Calculated properties

crystal; symmetry; theory; remark; result
RbCO; I4/mmm; r2SCAN meta-GGA; -; "mean Bader basin volume (Rb) 25.8 Å³; mean Bader basin volume (C) 11.0 Å³; mean Bader basin volume (O) 17.2 Å³"
ZnMnIn4S8; Cm; r²SCAN+rVV10; -; elastic constant (C46) 2.4 GPa
Au3InSn3; R-3; r2SCAN meta-GGA; -; "reflectance (450 nm) 73 %; reflectance (550 nm) 76 %; reflectance (633 nm) 75 %; reflectance (650 nm) 76 %"
FrLuO2; P63/mmc; r²SCAN shifted to the HSE06 gap; -; "onset of direct absorption at 1 per μm 4.28 eV; calculated onset above band gap 0.48 eV; onset of direct absorption at 10 per μm 5.28 eV; direct absorption at 589 nm 0.00 per μm; efficiency of an ideal solar cell 0.5 μm thick by direct absorption 0.0 %"
LiZrCoGe; F-43m; r2SCAN meta-GGA; -; formation energy -0.5 eV per atom
MnRh3Al4; Pmmm; r2SCAN meta-GGA; -; "states at the Fermi level per eV per atom of its element (Mn 3d) 0.75; states at the Fermi level per eV per atom of its element (Rh 4d) 0.38; states at the Fermi level per eV per atom of its element (Al 3p) 0.17"
ScTi2NbN4; P2/m; r2SCAN meta-GGA; -; "electrons per atom (filled shells, Sc 3d) 1.6; band centre from the Fermi level (filled shells, Sc 3d) -4.43 eV; electrons per atom (filled shells, Ti 3d) 2.4; band centre from the Fermi level (filled shells, Ti 3d) -4.03 eV; electrons per atom (filled shells, Nb 4d) 3.4; band centre from the Fermi level (filled shells, Nb 4d) -4.29 eV"
YPO4·2H2O; C2/c; HSE06 hybrid DFT; -; "calculated least direct gap 7.85 eV; calculated band gap with spin-orbit coupling 7.81 eV"
Rb2RuO4; Pnma; r2SCAN meta-GGA; -; electron mass (along a) 18 m_e
BaSrCdBiAs; Cmc21; r²SCAN+rVV10 shifted to the HSE06 gap; -; "refractive index at 589 nm (along a) 3.93; refractive index at 589 nm (along b) 3.81; refractive index at 589 nm (along c) 3.97"
Y5SeS5; C2/m; r2SCAN meta-GGA; metallic, and in good metals electrons carry most of the heat; "bulk over shear modulus 1.68; longitudinal sound speed 5.64 km/s; transverse sound speed 3.25 km/s; mean sound speed 3.61 km/s; Debye temperature 375 K; minimum lattice thermal conductivity 0.82 W/(m K)"
Zr3Ni8Zn; R3m; r2SCAN meta-GGA; -; volume 13 Å³ per atom
AgCrHfS4; Imma; r2SCAN meta-GGA; -; "hole mass (along b) 0.85 m_e; hole mass (along c) 0.95 m_e; hole mass (along a) 1.0 m_e"
Sc6GaAs2; P-62m; r2SCAN meta-GGA; -; "log moment slope with log volume 0.20; hydrostatic bulk modulus 82.1 GPa"
C6H3ClN2O5; P21; r²SCAN+rVV10; -; "electrons per atom (filled shells, N 2p) 1.8; band centre from the valence band top (filled shells, N 2p) -8.16 eV; electrons per atom (filled shells, Cl 3p) 5.0; band centre from the valence band top (filled shells, Cl 3p) -2.99 eV"
CoGaAsO; P4/nmm; r2SCAN meta-GGA; -; "quadrupole coupling size (Ga) 7.33 MHz; highest NQR line (Ga) 3.66 MHz; field gradient Vzz (As) -5.30 ×10²¹ V/m²; field gradient's asymmetry (As) 0.00; quadrupole coupling size (As) 39.9 MHz; highest NQR line (As) 19.9 MHz"
PbGa2I2Br2; C2/m; r²SCAN+rVV10; -; "field gradient Vzz (Pb) 10.1 ×10²¹ V/m²; field gradient's asymmetry (Pb) 0.29; field gradient Vzz (Ga) -1.88 ×10²¹ V/m²; field gradient's asymmetry (Ga) 0.32; quadrupole coupling size (Ga) 7.78 MHz; highest NQR line (Ga) 3.96 MHz"
CaFe3(CO3)4; R3; r²SCAN+U; -; "mean Bader basin volume (Ca) 12.1 Å³; mean Bader basin volume (Fe) 9.8 Å³; mean Bader basin volume (C) 3.0 Å³; mean Bader basin volume (O) 13.2 Å³"
C10H10BrNO3S; P-1; r²SCAN+rVV10; -; "nearest neighbours (C–H) 1.08 Å; nearest neighbours (C–O) 1.22 Å; nearest neighbours (C–C) 1.38 Å; nearest neighbours (C–N) 1.40 Å; nearest neighbours (O–S) 1.44 Å; nearest neighbours (C–Br) 1.90 Å"
GdCBr; C2/m; r²SCAN+rVV10; -; "field gradient Vzz (Gd) -12.9 ×10²¹ V/m²; field gradient's asymmetry (Gd) 0.16; quadrupole coupling size (Gd) 396 MHz; highest NQR line (Gd) 199 MHz; field gradient Vzz (C) -4.79 ×10²¹ V/m²; field gradient's asymmetry (C) 0.10"
KNa2MnCl6; P1; r²SCAN+U+rVV10 shifted to the HSE06 gap; -; "refractive index at long wavelengths 1.74; electronic permittivity 3.02; refractive index at 589 nm 1.81; birefringence at long wavelengths 0.166; birefringence at 589 nm 0.282; onset of direct absorption at 1 per μm 1.85 eV"
Sc6GeC2S3; C2/m; r2SCAN meta-GGA; -; formation energy -1.5 eV per atom
MgMn3I8; R-3m; r²SCAN+U+rVV10; -; distance to the next valence band of its spin 0.00 eV
Sr5Ge3F; I4/mcm; r2SCAN meta-GGA; -; "mean Bader charge (Sr) 1.34 e; mean Bader charge (Ge) -1.94 e; mean Bader charge (F) -0.91 e"